Computed values

| crystal | space group | system | method | defect formation energy [eV] |
|---|---|---|---|---|
| RuRh2Pt | I-4m2 | neutral Rh-on-Ru antisite, 32-atom cell, from the pure elements | r²SCAN | -0.2 |